Simulation summary

HSE06-D3(BJ)//r²SCAN+rVV10 with a ωB97M-V cluster correction run on a-SiO2 (4.1 OH/nm²), etch step (*O)2SiCl2 + HCl(g) + H2O(g) → (*O)SiCl3 + *OH + H2O(g) (HCl breaking the Si-O back bond, with H2O as the proton's relay; once the site has reacted with 1 HCl), site: Si, initial bonds: O 1.60 Å, O 1.61 Å, Cl 2.02 Å, Cl 2.04 Å, bond broken: 1.61 Å, cell area: 1.45 nm² (remark: not checked against measurements; one patch of a glass that a learned potential made; one site of one small amorphous model; the surface is metastable, as it has a lower form) finished: coadsorption energy E_coads of both reactant molecules (negative = bound) = -1.08 eV, relative energy of the separated products (separated reactants = 0) = -0.07 eV, reaction energy from separated reactants to adsorbed products = -0.58 eV, desorption energy E_des of the volatile product = 0.51 eV
DFT (r2SCAN) run on zinc-blende Si0.5Ge0.5, pair made of an O interstitial and a H interstitial, an ordered alloy, charge -1, Cs symmetry, local vibrational mode: the 2nd highest of 8, shared by the defect's O and H finished: Δω_harm (¹⁶O → ¹⁸O at the defect O) = -10.3 1/cm, harmonic frequency shift on substituting ³⁰Si for ²⁸Si at a neighboring site 1.60 Å from the defect H atom = -1.6 1/cm
r²SCAN with spin–orbit coupling + Boltzmann transport with a constant relaxation time run on Heusler LiPd2Ge, relaxed using the r2SCAN functional (remark: the same calculation in r2SCAN missed its lab check on Hall coefficients for a constant mean free path; the lattice has imaginary phonons at 295 K in one or more functionals) finished: initial slope dρ_H/dB of the ordinary Hall resistivity at 295 K (negative if electron-like) = 0.331 ×10⁻¹⁰ m³/C
transition-state theory on optB88-vdW//r²SCAN+rVV10 run on a-Al2O3 (7.2 OH/nm²), reaction O-H* + ZnEt2 → O-ZnEt* + C2H6 (ZnEt2 = diethylzinc), 1.11 nm² supercell, gas pressure 10 Pa (remark: not checked against measurements; one patch of a glass that a learned potential made; the slab has a lower form) finished: Arrhenius activation energy of the gaseous product's desorption step, 250 °C = 0.23 eV, log10(k_des/s⁻¹) of the gaseous product at 250 °C = 12.7
HSE06 on r²SCAN geometries run on amorphous InGaZnO4, O atom (bonded to 1 In, 1 Ga and 2 Zn at 1.88 to 2.18 Å), defect-free quenched configuration #3 (remark: such values missed their lab check; a learned potential made the glass) finished: ¹⁷O QCC (C_Q) = -3.31 MHz
r²SCAN+rVV10 run on amorphous SiCN:H with a hydrogen content of 39 at.% (simulation cell Si36N22C28H54), reaction Si-C + H2S → Si-SH + H-C of one molecule with one Si-C bond, at one 1.92 Å bond picked for a low transition state, with the attacked Si bonded to 2 N and 2 C, and the leaving C to 1 H and 3 Si at angles of 93°, 102° and 146° to the bond, before the molecule comes (remark: the glass is a bond-switching model) finished: Bader charge on Si at the site of attack = 2.87 e, Bader charge on the leaving C atom = -2.11 e
rev-vdW-DF2//r²SCAN+rVV10 run on dimerized Si(100)-(2×1) surface saturated with one H atom per dimer atom, reaction Mo(CO)6 → Mo(CO)5* + CO, A = 1.18 nm² per cell (remark: r2SCAN+rVV10 missed its lab check on barriers) finished: ΔE‡ (from the adsorbed state) = 1.41 eV, E_TS − E(separated reactants) = 1.05 eV
rev-vdW-DF2 run on reaction (Cp)* → cyclo[CCHCHCHCH]* + H* on Si-terminated CoSi2(111) precovered with 2.0 Co(Cp) per nm², in-plane cell area 1.49 nm² (remark: not checked against measurements) finished: ΔE_r (each adsorbed species calculated separately) = -0.23 eV
DFT (r2SCAN) run on dangling bond on a Si atom back-bonded to three O atoms near the interface between nitrided SiO2 and Si(001), z = 5.9 Å into amorphous SiO2, with z = 0 at interface 1 (remark: one site in one model; shallow levels aren't counted) finished: Fermi-level-independent charge state within the band gap of Si = 0.00 e
r²SCAN-D4//ωB97X-D3(BJ) run on dipolar dissociation (DD) channel e⁻ + HNSi → H⁻ + [SiN]⁺ + e⁻ (gas phase), parent molecule: iminosilylene (remark: not checked against measurements) finished: minimum energy thermochemically required for the reaction at 0 K = 14.75 eV
DFT-PBEsol run on 4H-SiC, Zn interstitial, polytype 4H, total charge Q = +2 finished: on-site force constant of Zn along the softest direction = 20.3 eV/Å², middle eigenvalue of the on-site force-constant matrix of Zn = 20.3 eV/Å², Zn self-force constant along the stiffest principal axis = 20.6 eV/Å²
transition-state theory on r²SCAN-D4//PBE0-D3(BJ) run on gas-phase reaction Si(nPr)Cl3 + NH3 → Si(nPr)Cl2(NH2) + HCl (remark: not checked against measurements; the barrier from the reactants' complex may be much higher) finished: common logarithm of the pseudo-unimolecular rate constant in s⁻¹ at 200 °C with the co-reactant at 100 Pa = -3.5, common logarithm of the pseudo-unimolecular rate constant in s⁻¹ at 300 °C with the co-reactant at 100 Pa = -2.5, common logarithm of the pseudo-unimolecular rate constant in s⁻¹ at 400 °C with the co-reactant at 100 Pa = -1.8
DFT (r2SCAN) run on InP (F-43m) with Se on 3.7% of the P sites (7.3×10²⁰ cm⁻³), periodic array of neutral dopants, at the undoped r2SCAN+rVV10 lattice, no spin-orbit coupling (remark: the same calculation in HSE06 missed its lab check) finished: calculated bandgap shift of the undoped host with the same number of added electrons and a uniform compensating background = -0.011 eV
r²SCAN+rVV10 run on Pca2₁ Hf0.5Zr0.5O2 with 6.25% Gd on cation sites, compensated by vacancies on 1.56% of O sites, (001) layer biaxially strained by -1%, one Hf15Zr15Gd2O63 quasirandom cell, no configurational averaging finished: ECN(O) = 3.4, average length of bonds to O = 2.133 Å
ωB97X-D3(BJ) run on gaseous TaCl2(OMe)⁻, doublet, anion of: dichloro(methoxo)tantalum finished: distance between the central Ta atom and a coordinating Cl atom = 2.380 Å, Ta–O separation = 1.867 Å, Cl–Ta–Cl valence angle = 100 degrees, min ∠Cl-Ta-O = 129 degrees, widest angle at tantalum between Ta–Cl and Ta–O bonds = 131 degrees
ωB97X-D3(BJ) run on gaseous RhCl(OH)⁺, triplet, cation of: chloro(hydroxo)rhodium finished: Hirshfeld charge q(Rh) = 0.88 e, Hirshfeld charge q(Cl) = 0.06 e, Hirshfeld partial charge of the OH fragment = 0.07 e, Hirshfeld N_α − N_β for the Rh atom = 1.39, Hirshfeld N_α − N_β for the Cl atom = 0.30, OH ligand Hirshfeld spin population = 0.31